Calculated properties

Crystal, Symmetry, Case, Theory, Remark, Result
rocksalt zirconium(III) nitride, -, -, PW91, -, electronic density of states near the Fermi level (within about 0.2 eV) 0.343 states/eV per atom; mean Fermi speed 9.967 10⁵ m/s
NiCo2Si, Fm-3m, -, r²SCAN, -, electronic density of states near the Fermi level (within about 0.2 eV) 0.772 states/eV per atom; mean Fermi speed 3.213 10⁵ m/s; spin polarisation near the Fermi level -55.50 %; largest single-site spin moment (m_max) 1.380 μB
Co2PtNi, Pmmm, -, PBE, -, electronic density of states near the Fermi level (within about 0.2 eV) 1.140 states/eV per atom; mean Fermi speed 2.827 10⁵ m/s; spin polarisation near the Fermi level -72.19 %; largest single-site spin moment (m_max) 1.805 μB; free-carrier plasma energy averaged over all directions 5.963 eV; orientation-averaged ρλ product 6.883 10⁻¹⁶ Ω m²
Hf3ZrC2N2, I4/mmm, under biaxial strain of -0.75% in the (001) plane, r²SCAN, -, electronic density of states near the Fermi level (within about 0.2 eV) 0.209 states/eV per atom; strain energy 2.919 meV/atom; mean in-plane stress σ_∥ (positive = tensile) -4.997 GPa
In2Al2PAs3, R3m, under biaxial strain of -2.4% in the (11-20) plane, BLYP, -, electronic density of states near the Fermi level (within about 0.2 eV) 0.425 states/eV per atom
Fe3RhN, Pm-3m, under biaxial strain of +1.6% in the (111) plane, WC, -, electronic density of states near the Fermi level (within about 0.2 eV) 1.185 states/eV per atom; spin polarisation near the Fermi level -9.19 %; largest single-site spin moment (m_max) 2.140 μB
NbWSSe3, P3m1, +2% biaxial strain in the (0001) plane, GFN1-xTB (tight binding), doubtful: it relaxed to a cell whose proportions differ from the given one's by over 8%, electronic density of states near the Fermi level (within about 0.2 eV) 0.820 states/eV per atom; strain energy 7.411 meV/atom; mean in-plane stress σ_∥ (positive = tensile) 3.084 GPa
AgCu5Al2, Amm2, -, PBEsol, "doubtful: the k-mesh, or the interpolation on it, may be too coarse", electronic density of states near the Fermi level (within about 0.2 eV) 0.298 states/eV per atom